Computed values

Formula, Symmetry, System, Theory, Remark, Energy of formation [eV]
MoReS2Te2, Imm2, "neutral Re interstitial, 24-atom cell, from the pure elements", PBEsol, -, 3.41
gamma′-NbCo3, -, "neutral Co-on-Nb antisite defect (CoNb), 32-atom cell, Co-rich", MACE-MPA-0 (machine-learned potential), -, 0.77
Ga3P2As, P3m1, "neutral Ga vacancy (next to 4 P), 24-atom cell, from the pure elements", PBEsol, doubtful: it includes the strain energy of another functional's geometry, 4.13
Fe-Pt-Ni compound Fe2PtNi, No. 65, "neutral vacant Fe site (VFe), 32-atom cell, from the pure elements", MACE-MPA-0 (machine-learned potential), -, 1.44
PdNiGe, Pmn21, "neutral Pd vacancy (site 2 of 2), 24-atom cell, from the pure elements", PET-OMat-S (machine-learned potential), -, 0.94
lithium carbide LiC, No. 71, "neutral Li self-interstitial (Li_i), 32-atom cell, Li-rich", MACE-MPA-0 (machine-learned potential), -, -0.80
Zn2SnGeO6, No. 146, "neutral Zn-on-Ge antisite defect (ZnGe), 40-atom cell, from the pure elements", MACE-MPA-0+D3(BJ) (machine-learned potential), -, 3.10
calcium chloride CaCl2, No. 225, "neutral vacant Ca site (VCa), 24-atom cell, Cl-rich", LAK, doubtful: it includes the strain energy of another functional's geometry, 2.19
Sn3Ge2SiN8, No. 6, "neutral vacant Sn site (VSn) (site 1 of 3), 28-atom cell, from the pure elements", r2SCAN, -, 7.84
scandium copper aluminum oxide ScCu2AlO4, No. 10, "neutral vacant Cu site (VCu) (site 2 of 2), 32-atom cell, from the pure elements", optB88-vdW, doubtful: it includes the strain energy of another functional's geometry, 1.19
ordered Al0.5Ga0.5P, No. 115, "neutral P-on-Ga antisite defect (PGa), 32-atom cell, from the pure elements", PBE, -, 2.60
ZrNbCN, No. 160, "neutral vacant Zr site (VZr), 28-atom cell, from the pure elements", PET-OMat-S (machine-learned potential), -, 4.17
GeSc2Se2Te2, R3m, "neutral Te vacancy (next to 3 Ge), 28-atom cell, from the pure elements", LDA, doubtful: it includes the strain energy of another functional's geometry, 2.31
PbSi2Ge3, No. 156, "neutral Ge self-interstitial (Ge_i), 24-atom cell, from the pure elements", r2SCAN, doubtful: it includes the strain energy of another functional's geometry, 1.47
tungsten molybdenum chromium nitride W2MoCrN4, No. 8, "neutral vacant W site (VW) (site 2 of 2), 24-atom cell, from the pure elements", PBEsol, -, -0.50
Os-Pt compound OsPt4, No. 166, "neutral vacant Pt site (VPt) (next to 12 Pt), 35-atom cell, Pt-rich", PBEsol, -, 1.15